| Crystal | Symmetry | Functional | Mg-site Vzz [×10²¹ V/m²] | EFG asymmetry (Mg) | Modulus of the magnesium nuclear quadrupole coupling e²Qq/h [MHz] | Maximum magnesium nuclear quadrupole resonance (NQR) frequency [MHz] | V-site Vzz [×10²¹ V/m²] | EFG asymmetry (V) |
|---|---|---|---|---|---|---|---|---|
| Mg2VPd9 | P4/mmm | r2SCAN | 0.15 | 0.00 | 0.736 | 0.221 | 0.70 | 0.00 |